{"compound": "InB2Sb3", "space_group": "P3m1", "method": "rev-vdW-DF2", "DOS within ~0.4 eV of EF [states/eV per atom]": 0.365}
{"compound": "ClFeO3Sr2", "space_group": "P4/nmm, No. 129", "system": "ε_[110] = -1.5%, uniaxial", "method": "GGA-PBEsol", "remark": "doubtful", "DOS within ~0.4 eV of EF [states/eV per atom]": 0.294, "spin polarization around the Fermi energy [%]": -58.52}
{"compound": "S9SeSn4V", "space_group": "P3m1, No. 156", "system": "-2.4% (0001) biaxial strain", "method": "PBE+D3(BJ)", "DOS within ~0.4 eV of EF [states/eV per atom]": 0.156, "spin polarization around the Fermi energy [%]": 75.25, "maximum local spin moment [μ_B]": 1.163, "ΔE vs. the undeformed cell [meV per atom]": 12.17, "mean in-plane stress (negative in compression) [GPa]": -3.927}
{"compound": "ZrWN2 (zirconium tungsten nitride)", "space_group": "P-6, No. 174", "method": "LAK", "DOS within ~0.4 eV of EF [states/eV per atom]": 0.148}
{"compound": "WSTe", "space_group": "Pm", "system": "-3% uniaxial strain along [010], other dimensions held", "method": "LDA", "DOS within ~0.4 eV of EF [states/eV per atom]": 0.295}
{"compound": "Zr4Ti3N7 (zirconium titanium nitride)", "space_group": "C2/m, No. 12", "system": "-1% (001) biaxial strain", "method": "GGA-PBEsol", "DOS within ~0.4 eV of EF [states/eV per atom]": 0.360, "ΔE vs. the undeformed cell [meV per atom]": 3.709, "mean in-plane stress (negative in compression) [GPa]": -5.376}
{"compound": "WVSe4 (tungsten vanadium selenide)", "space_group": "P21/c, No. 14", "system": "antiferromagnetic order between adjacent (001) planes", "method": "r2SCAN+rVV10", "DOS within ~0.4 eV of EF [states/eV per atom]": 0.535, "maximum local spin moment [μ_B]": 1.476}
{"compound": "NbWMo2S8 (niobium tungsten molybdenum sulfide)", "space_group": "Imm2, No. 44", "system": "(010)-plane biaxial strain: +1%, cell clamped out of plane", "method": "vdW-DF", "DOS within ~0.4 eV of EF [states/eV per atom]": 0.239, "ΔE vs. the undeformed cell [meV per atom]": 2.909, "mean in-plane stress (negative in compression) [GPa]": 2.252}
{"compound": "Nb7Co6", "space_group": "R-3m", "system": "+4.5% biaxial strain in the (0001) plane", "method": "GGA-PBE", "DOS within ~0.4 eV of EF [states/eV per atom]": 1.157, "ΔE vs. the undeformed cell [meV per atom]": 57.47, "mean in-plane stress (negative in compression) [GPa]": 13.68}
{"compound": "C4Si2TaTi5", "space_group": "P-3m1, No. 164", "method": "LDA (VWN)", "DOS within ~0.4 eV of EF [states/eV per atom]": 0.306}
{"compound": "Fe3NiB4", "space_group": "Pmn21", "system": "+0.75% biaxial strain in the (100) plane", "method": "GGA-PBEsol", "DOS within ~0.4 eV of EF [states/eV per atom]": 0.645, "spin polarization around the Fermi energy [%]": -49.30, "maximum local spin moment [μ_B]": 1.173, "ΔE vs. the undeformed cell [meV per atom]": 1.122, "mean in-plane stress (negative in compression) [GPa]": 3.288}
{"compound": "lacunar spinel GaMo4Se8", "method": "GGA-PBEsol", "remark": "doubtful", "DOS within ~0.4 eV of EF [states/eV per atom]": 0.379}
{"compound": "TaNb2N3 (tantalum niobium nitride)", "space_group": "C2/m, No. 12", "system": "pressurized to 15 GPa", "method": "LAK", "DOS within ~0.4 eV of EF [states/eV per atom]": 0.354}
{"compound": "epsilon-AuSn2", "method": "SCAN", "DOS within ~0.4 eV of EF [states/eV per atom]": 0.355}
{"compound": "intermetallic MgZn", "space_group": "P63/mmc, No. 194", "system": "+2% (0001) biaxial strain", "method": "LDA", "DOS within ~0.4 eV of EF [states/eV per atom]": 0.304}
{"compound": "Ta3Nb5N8 (tantalum niobium nitride)", "space_group": "Imm2, No. 44", "system": "ε_[001] = +2.4%, uniaxial", "method": "GGA-PBE", "DOS within ~0.4 eV of EF [states/eV per atom]": 0.203, "ΔE vs. the undeformed cell [meV per atom]": 9.199, "applied uniaxial stress (σ > 0 for tension) [GPa]": 11.49}
{"compound": "Pt5S4 (platinum sulfide)", "space_group": "P21/c, No. 14", "method": "GFN1-xTB (tight binding)", "DOS within ~0.4 eV of EF [states/eV per atom]": 0.437, "Hill shear modulus [GPa]": 41.09, "aggregate Young's modulus Y (VRH) [GPa]": 111.8, "Hill-averaged Poisson ratio": 0.360, "longitudinal sound velocity vl (polycrystalline) [km/s]": 4.105, "polycrystalline shear wave velocity [km/s]": 1.919}
{"compound": "Ag2V3S6Te", "space_group": "P-62m", "system": "+2.4% uniaxial strain along [1-100]", "method": "PBEsol+SOC", "DOS within ~0.4 eV of EF [states/eV per atom]": 0.475}
{"compound": "PtMnSb (platinum manganese antimonide)", "space_group": "I-4m2, No. 119", "method": "vdW-DF-cx", "remark": "not the ground state", "DOS within ~0.4 eV of EF [states/eV per atom]": 0.485, "maximum local spin moment [μ_B]": 3.933, "measured": "PtMnSb (half-Heusler, F-43m): ordered moment = 4.02 μB (for Mn, spin moment only, XMCD sum rules)"}
{"compound": "intermetallic Ti3Mo3Co7", "space_group": "R3m, No. 160", "system": "+0.75% (11-20) biaxial strain", "method": "r2SCAN+rVV10", "DOS within ~0.4 eV of EF [states/eV per atom]": 1.284, "ΔE vs. the undeformed cell [meV per atom]": 1.982, "mean in-plane stress (negative in compression) [GPa]": 3.313}
{"compound": "NbMo3Se8 (niobium molybdenum selenide)", "space_group": "P-6m2, No. 187", "method": "rev-vdW-DF2", "DOS within ~0.4 eV of EF [states/eV per atom]": 0.221}
{"compound": "Ca3Fe2O6 (calcium iron oxide)", "space_group": "I4/mmm, No. 139", "system": "lattice parameters set to Sr3Fe2O6 values", "method": "GGA-PBE", "DOS within ~0.4 eV of EF [states/eV per atom]": 0.342, "spin polarization around the Fermi energy [%]": -58.99, "maximum local spin moment [μ_B]": 3.454}
{"compound": "PtCrO2 (platinum chromium oxide)", "space_group": "C2/m, No. 12", "system": "ε_[001] = +2.4%, uniaxial", "method": "LDA", "DOS within ~0.4 eV of EF [states/eV per atom]": 0.251, "maximum local spin moment [μ_B]": 2.353}
{"compound": "RuCoSi4 (ruthenium cobalt silicide)", "space_group": "R-3m, No. 166", "system": "pressurized to 8 GPa", "method": "vdW-DF-cx", "DOS within ~0.4 eV of EF [states/eV per atom]": 0.373}